Task: estimate the DFT (PBEsol) result for ordered Mo₀.₅W₀.₅Si₂ (Cmmm).
Answer: density of states within about 0.4 eV of the Fermi level 0.124 states/eV per atom, shear modulus (Hill average) 195.6 GPa, Young's modulus (Hill average) 455.6 GPa, highest zone-centre vibration of the computed cell 445.9 cm⁻¹, Drude plasma energy (mean over directions) 2.602 eV and resistivity times mean free path, ρλ (mean over directions) 48.95 10⁻¹⁶ Ω m²

Task: estimate the DFT (PBE) result for titanium nitride (I4/mmm).
Answer: density of states within about 0.4 eV of the Fermi level 0.429 states/eV per atom, Drude plasma energy (mean over directions) 7.666 eV, Drude plasma energy (in the basal plane) 7.674 eV, Drude plasma energy (along c) 7.648 eV, resistivity times mean free path, ρλ (mean over directions) 6.035 10⁻¹⁶ Ω m² and resistivity times mean free path, ρλ (in the basal plane) 6.038 10⁻¹⁶ Ω m²
In the lab, TiN (Fm-3m) shows a plasma energy of 7 eV.

Task: estimate the r²SCAN+D3(BJ) result for a selenium-on-tellurium substitution (Se_{Te}) in 1T-platinum ditelluride (1 in 18).
Answer: density of states within about 0.4 eV of the Fermi level 0.343 states/eV per atom

Task: estimate the DFT (PBEsol) result for a (100) slab of beta-tin (5.9 Å film).
Answer: density of states within about 0.4 eV of the Fermi level 0.601 states/eV per atom

Task: estimate the GFN1-xTB (tight binding) result for neutral interstitial molybdenum (Moᵢ) in Mo₃ReS₈ (Pmm2) (24-atom cell) (remark: doubtful: the cells may differ in a second way, such as a distortion that only some of them made, so their differences needn't come from the stated change).
Answer: density of states within about 0.4 eV of the Fermi level 0.534 states/eV per atom

Task: estimate the DFT (PBEsol) result for a zirconium-on-lanthanum substitution (Zr_{La}) in LaIr₃Ge₂ (P6/mmm) (1 in 6) (remark: doubtful: the average over energy may be far from the value at the Fermi level itself, and can even change the other way).
Answer: density of states within about 0.4 eV of the Fermi level 0.351 states/eV per atom

Task: estimate the rev-vdW-DF2 result for Ge₁₁Si₄C (Pm).
Answer: density of states within about 0.4 eV of the Fermi level 0.088 states/eV per atom

Task: estimate the DFT (PBE) result for TiIrO₄ (Cmmm).
Answer: density of states within about 0.4 eV of the Fermi level 0.362 states/eV per atom

Q: What does DFT-LDA give for a selenium-on-bismuth substitution (Se_{Bi}) in In₂BiF (P4/nmm) (25% Se) (remark: doubtful)?
A: The density of states within about 0.4 eV of the Fermi level is 0.269 states/eV per atom.

Task: estimate the AM05 result for a sulfur-on-nitrogen substitution (S_{N}) (next to 3 Mo and 3 Ti) in TiMo₃N₄ (P6̄m2) (25% S).
Answer: density of states within about 0.4 eV of the Fermi level 0.437 states/eV per atom

Q: What does r²SCAN+SOC give for ordered WAl₀.₅Ga₀.₅B (C2)?
A: The density of states within about 0.4 eV of the Fermi level is 0.193 states/eV per atom.

Task: estimate the r2SCAN meta-GGA result for tin tungstate (I4₁md).
Answer: density of states within about 0.4 eV of the Fermi level 0.501 states/eV per atom

Q: What does DFT-LDA give for GeBiTe₂ (R3̄m)?
A: The density of states within about 0.4 eV of the Fermi level is 0.498 states/eV per atom.

Task: estimate the optB86b-vdW result for a nitrogen-on-sulfur substitution (N_{S}) (site 4 of 4) in NbMo₃S₈ (Imm2) (12.5% N) (remark: doubtful: the average over energy may be far from the value at the Fermi level itself, and can even change the other way).
Answer: density of states within about 0.4 eV of the Fermi level 0.252 states/eV per atom

Q: What does DFT (PBEsol) give for ZrCuSiAs (P4/nmm)?
A: The density of states within about 0.4 eV of the Fermi level is 0.195 states/eV per atom.

Q: What does DFT-LDA give for RuCoAl2 (R-3m)?
A: The density of states within about 0.4 eV of the Fermi level is 0.684 states/eV per atom.

Q: What does WC give for SrCaAl4Si4 (P2/m)?
A: The density of states within about 0.4 eV of the Fermi level is 0.140 states/eV per atom.

Q: What does DFT (PBEsol) give for a two-dimensional crystal of HfTaS₂Te₂ (remark: doubtful)?
A: The density of states within about 0.4 eV of the Fermi level is 0.451 states/eV per atom.

Q: What does r2SCAN meta-GGA give for an iron-on-molybdenum substitution (Fe_{Mo}) in ordered Hf₀.₅Zr₀.₅W₀.₅Mo₁.₅ (R3m) (1 in 12)?
A: The density of states within about 0.4 eV of the Fermi level is 0.571 states/eV per atom, the spin polarisation near the Fermi level is 10.37 % and the net spin moment of the cell is 1.233 μB.

Task: estimate the DFT (PBEsol) result for Pt₃Ag₂Au (P4/mmm) (remark: doubtful).
Answer: density of states within about 0.4 eV of the Fermi level 0.749 states/eV per atom

Task: estimate the DFT (PBEsol) result for an antimony-on-tellurium substitution (Sb_{Te}) in TaTeF₂ (P4/mmm) (1 in 8).
Answer: density of states within about 0.4 eV of the Fermi level 0.521 states/eV per atom

Task: estimate the r2SCAN meta-GGA result for Ti₂CSn MAX phase (under +1.6% of biaxial strain in the (0001) plane (on the ordered crystal's own axes)).
Answer: density of states within about 0.4 eV of the Fermi level 0.474 states/eV per atom

Task: estimate the DFT (PBEsol) result for CuZn (R3̄m) (remark: doubtful).
Answer: density of states within about 0.4 eV of the Fermi level 0.247 states/eV per atom

Q: What does DFT (PBEsol) give for MgAu2Al (P63/mmc)?
A: The density of states within about 0.4 eV of the Fermi level is 0.228 states/eV per atom.

Q: What does RPBE give for a two-dimensional crystal of WReMoS₆ (remark: doubtful)?
A: The density of states within about 0.4 eV of the Fermi level is 0.462 states/eV per atom.

Task: estimate the DFT (PBEsol) result for Cu substituting for Ni in IrNiAs (P4/nmm) (12.5% Cu) (remark: doubtful: the average over energy may be far from the value at the Fermi level itself, and can even change the other way).
Answer: density of states within about 0.4 eV of the Fermi level 0.283 states/eV per atom

Q: What does DFT (PBEsol) give for W₂MoC₃ (P6̄m2)?
A: The density of states within about 0.4 eV of the Fermi level is 0.184 states/eV per atom.

Task: estimate the r2SCAN meta-GGA result for neutral interstitial tantalum (Taᵢ) in TaWMoP₃ (P3m1) (24-atom cell).
Answer: density of states within about 0.4 eV of the Fermi level 0.427 states/eV per atom

Task: estimate the DFT-LDA result for TaWS₂Se₂ (P6̄m2).
Answer: density of states within about 0.4 eV of the Fermi level 0.388 states/eV per atom

Task: estimate the r2SCAN meta-GGA result for a neutral cobalt antisite on the zinc site (Co_{Zn}) in CoZnO₂ (P4̄m2) (32-atom cell).
Answer: density of states within about 0.4 eV of the Fermi level 0.041 states/eV per atom, spin polarisation near the Fermi level 5.57 %, net spin moment of the cell 3.001 μB and largest spin moment on one atom 2.315 μB

Task: estimate the DFT (PBEsol) result for F substituting for O (next to 2 Re) in ReMoO6 (P4mm) (4.17% F).
Answer: density of states within about 0.4 eV of the Fermi level 0.203 states/eV per atom

Task: estimate the DFT (PBEsol) result for Ru₂CoAl₃ (Cmmm) (remark: doubtful).
Answer: density of states within about 0.4 eV of the Fermi level 0.656 states/eV per atom